| formula | space group | system | functional | remark | result | observed |
|---|---|---|---|---|---|---|
| In₄AlAs₂Sb₃ | Imm2, No. 44 | - | LAK | doubtful: it includes the strain energy of another functional's geometry | E_form -0.3 eV per atom | - |
| Hf₃NbMn₄ | Pmmm, No. 47 | - | GGA-PBEsol | - | crystal density 11.94 g/cm³; average nearest-neighbor distance ⟨d_NN⟩ 2.642 Å; unit-cell edge length a 3.086 Å; cell parameter along the b axis 4.382 Å; c-axis lattice parameter 8.726 Å; first-shell ⟨d⟩ at the Hf site 2.823 Å | - |
| VPd₃ | Pm-3m, No. 221 | - | GGA-PBEsol | doubtful | mean Fermi velocity ⟨v_F⟩ 2.122 10⁵ m/s | - |
| W₅Se₂ | I4/mmm, No. 139 | - | rev-vdW-DF2 | - | E_form 0.0 eV per atom | - |
| C2H3P | Cmc21 | at 3 GPa | r2SCAN+D3(BJ) | - | lowest zone-center optical phonon frequency (negative if imaginary) 101.9 cm⁻¹ | - |
| CuSe | C2/m | - | r²SCAN | - | D(E) averaged from about 0.2 eV below to about 0.2 eV above E_F 0.339 states/eV per atom; mean Fermi velocity ⟨v_F⟩ 5.412 10⁵ m/s | - |
| Sb2STe2 | R-3m | - | vdW-DF2 | doubtful: the gap is so narrow that the bands may be inverted | hole effective mass (harmonic mean over directions) 0.145 m₀ | - |
| In₂Al₄PSb₅ | Cm, No. 8 | (001) biaxial strain, ε = -2.4% | HSE | - | unit-cell edge length a 22.13 Å; cell parameter along the b axis 4.270 Å; c-axis lattice parameter 7.655 Å; crystal density 4.742 g/cm³; average nearest-neighbor distance ⟨d_NN⟩ 2.570 Å; shortest bond length from P to its first coordination sphere 2.362 Å | - |
| NaBaLaBr6 | P3 | +1% biaxial strain in the (0001) plane | HSE | - | average volume per atom 31 Å^3/atom | - |
| RbAg₃Cl₆ | Cmmm, No. 65 | - | HSE | - | calculated bandgap 0.0 eV | - |
| UNCl | P4/nmm, No. 129 | - | GGA-PBEsol | - | unit-cell edge length a 3.815 Å; c-axis lattice parameter 6.970 Å; crystal density 9.413 g/cm³; average nearest-neighbor distance ⟨d_NN⟩ 2.505 Å; shortest bond length from Cl to its first coordination sphere 3.060 Å; maximum first-shell Cl–neighbour separation r_max 3.231 Å | a = 3.979, c = 6.811 Å (PbFCl type) |
| Ga4AlP2As3 | Imm2 | - | evGW0@r2SCAN | - | calculated minimum direct band gap 2.017 eV | - |
| Mg3Sn2ZnO6 | P4mm | at 1.5 GPa | LDA | - | hole effective mass (harmonic mean over directions) 1.850 m₀ | - |
| PbHgZnTe₃ | I4mm, No. 107 | at 1 GPa | GGA-PBEsol | - | average volume per atom 27 Å^3/atom | - |
| HfIrSn | P-62m | - | BLYP | - | D(E) averaged from about 0.2 eV below to about 0.2 eV above E_F 0.188 states/eV per atom | - |
| AgMn2GaSe4 | I-42m | on the lattice of AgZn2GaSe4 | PBEsol+DMFT | - | calculated bandgap 1.6 eV | - |
| CsLaS₂ | P6₃/mmc, No. 194 | - | GGA-PBEsol | - | lowest zone-center optical phonon frequency (negative if imaginary) 36.61 cm⁻¹ | - |
| W2CoPt2Ni | P4mm | on the lattice of Fe2CoPt2Ni | r2SCAN+rVV10 | - | magnetic moment per atom 0.4 μB per atom | - |
| AgBiS | P1, No. 1 | - | PET-OMat-S (machine-learned potential) | - | average volume per atom 28 Å^3/atom | - |
| ZnGa₂SiO₆ | P-6m2, No. 187 | at 4 GPa | r2SCAN+D3(BJ) | - | unit-cell edge length a 3.116 Å; c-axis lattice parameter 11.90 Å; crystal density 5.460 g/cm³; average nearest-neighbor distance ⟨d_NN⟩ 1.803 Å; shortest bond length from Zn to its first coordination sphere 1.799 Å; maximum first-shell Zn–neighbour separation r_max 1.799 Å | - |
| C₆H₅N₃OS | P2₁, No. 4 | at 6 GPa | N12 | doubtful | electron effective mass m* 6.63 m₀ | - |
| ZrMoCN | R3m, No. 160 | - | GGA-PBEsol | - | average volume per atom 11 Å^3/atom | - |
| InGeSb | P6₃mc, No. 186 | - | MACE-MPA-0 (machine-learned potential) | - | elastic stiffness constant C44 16.72 GPa; Voigt-Reuss-Hill Poisson ratio ν_VRH 0.339; longitudinal sound velocity v_l (polycrystalline) 2.588 km/s; transverse sound velocity v_t of the polycrystalline aggregate 1.278 km/s; Debye temperature Θ_D from the average sound velocity 142.2 K | - |
| La₂NiPtGa₄Al₈ | I4/mmm, No. 139 | - | GGA-PBEsol | - | D(E) averaged from about 0.4 eV below to about 0.4 eV above E_F 0.220 states/eV per atom; VRH shear modulus G 60.55 GPa; aggregate Young's modulus Y (VRH) 150.9 GPa; elastic stiffness constant C11 164.6 GPa; elastic stiffness constant C12 68.85 GPa; elastic stiffness constant C13 63.42 GPa | - |